DFT results

MgTaGe (#129) / r²SCAN+SOC / density of states within about 0.2 eV of the Fermi level 0.370 states/eV per atom
WPt<sub>9</sub>In<sub>2</sub> (#123), Co-for-Pt substitution (site 3 of 4), 1 in every 18 substituted / r²SCAN (remark: doubtful) / net spin moment of the cell 1.547 μB
Ca<sub>2</sub>ScBiO<sub>6</sub> (#14), Sb-for-Bi substitution, 1 in every 4 substituted / optB86b-vdW / calculated widest gap near the Fermi level 2.281 eV / calculated gap between filled and empty levels 2.281 eV
ScZr<sub>4</sub>In<sub>5</sub> (#123), neutral C interstitial defect, 40-atom host supercell / OFR2 / density of states within about 0.4 eV of the Fermi level 0.678 states/eV per atom
V<sub>3</sub>CrMoAl (#139) / GGA-PBEsol / energy of formation -0.12 eV per atom
YIrInGa4 (P4/mmm), neutral Ir vacancy, 28-atom cell / mBEEF / density of states within about 0.4 eV of the Fermi level 0.325 states/eV per atom
Pb6STe5 (P-3m1), Bi substituting for Pb (site 2 of 3), 1 in 24 / HSE / calculated widest gap near the Fermi level 0.965 eV / calculated gap between filled and empty levels 0.000 eV
Mg<sub>3</sub>RhCu<sub>2</sub> (#164), (10-10) face, 15.2 Å thick film / r²SCAN+D3(BJ)-ATM / surface energy 1.50 J/m²
Rb2PdF3Br (Amm2) / SevenNet-0 (machine-learned potential) / energy of formation -1.92 eV per atom
Nb<sub>2</sub>Ni<sub>3</sub>Al (#194) / r²SCAN+rVV10 / volume 13.2 Å³ per atom
Li<sub>2</sub>FeBr<sub>4</sub> (#65) / PBEsol+DMFT / largest lasting moment of a d shell in the paramagnet 3.878 μB / largest instantaneous moment of a d shell 3.894 μB
Y3Zn (P4/mmm), neutral O interstitial, 32-atom cell / r²SCAN / density of states within about 0.4 eV of the Fermi level 1.124 states/eV per atom
SrTlO2Br (P21/m) / HSE / volume 25.0 Å³ per atom
Co<sub>2</sub>PdNi<sub>6</sub> (#12), (001) face, 21.3 Å thick film / HSE / work function 4.07 eV
TiPt<sub>2</sub>Ga (#194), (10-10) face, 10.9 Å thick film / r²SCAN / work function 4.28 eV
ScSeS (#2), (100) face, 14.9 Å thick film / HSE12 / calculated band gap 1.91 eV
Mo<sub>2</sub>Ru<sub>4</sub>CuAl (#166), neutral Ru vacancy (8-fold site), 32-atom host supercell / HSE / density of states within about 0.4 eV of the Fermi level 0.251 states/eV per atom
CaMgP<sub>2</sub>Te<sub>6</sub> (#146) / MACE-MPA-0+D3(BJ) (machine-learned potential) / bulk modulus 24 GPa
Zr<sub>8</sub>N<sub>2</sub>O (#12), neutral N vacancy, 33-atom host supercell / GGA-PBEsol / density of states within about 0.4 eV of the Fermi level 0.717 states/eV per atom
Pt<sub>4</sub>Ag (#87), (110) face, 13.3 Å thick film / EAM (force field) / surface energy 2.69 J/m²
Ir8AgPtCu2 (Imm2) / GGA-PBEsol / energy of formation 0.25 eV per atom
Y4PdZn2Al (R-3m) / PET-OMat-S (machine-learned potential) / bulk modulus 67 GPa
YSc<sub>5</sub>S<sub>6</sub> (#12), (010) face, 11.0 Å thick film / HSE (remark: doubtful) / density of states within about 0.2 eV of the Fermi level 0.331 states/eV per atom
K3VO8 (I-42m), W substituting for V, 1 in 4 / rev-vdW-DF2 / net spin moment of the cell 1 μB / largest spin moment on one atom 0.408 μB
Pt<sub>7</sub>Al (#225), Ge-for-Al substitution, 1 in every 4 substituted / r²SCAN+SOC / density of states within about 0.4 eV of the Fermi level 0.900 states/eV per atom
Al2Ga2NPAs2 (C2) / r²SCAN / shear modulus (Hill average) 58.59 GPa / Young's modulus (Hill average) 146.5 GPa / energy of mixing from Ga4NPAs2 and Al4NPAs2 in the I-42m structure -2.211 meV/atom / Poisson's ratio (Hill average) 0.250 / Vickers hardness (empirical estimate) 8.847 GPa / longitudinal speed of sound in a polycrystal 6.369 km/s
Cs<sub>2</sub>Co<sub>3</sub>S<sub>4</sub> (#12), Rb-for-Cs substitution, 1 in every 8 substituted / HSE / lattice constant a 12.83 Å / lattice constant b 14.00 Å / lattice constant c 5.816 Å / mean distance from the doped site to its 18 nearest neighbours 3.867 Å / change in volume per atom -0.816 %
MgZn2-type KNa<sub>2</sub>, (10-10) face, 19.0 Å thick film / SOGGA (remark: doubtful: it includes the strain energy of another functional's geometry) / surface energy 0.19 J/m²
reidite (zirconium silicate) (#88), Cu-for-Si substitution, 1 in every 4 substituted / LDA+U / net spin moment of the cell 1 μB / largest spin moment on one atom 0.164 μB
Ir3Te8 (R-3), Se substituting for Te (4-fold site), 1 in 32 / r²SCAN / lattice constant a 9.217 Å / lattice constant c 11.11 Å / mean distance from the doped site to its 4 nearest neighbours 2.717 Å / change in volume per atom -0.751 %
Ca<sub>4</sub>HfNb<sub>3</sub>N<sub>8</sub> (#166), neutral H interstitial defect, 32-atom host supercell / HSE / density of states within about 0.4 eV of the Fermi level 0.208 states/eV per atom
Mg6CdZnO8 (C2/m), neutral F interstitial, 32-atom cell / GGA-PBEsol / net spin moment of the cell 1 μB / largest spin moment on one atom 0.475 μB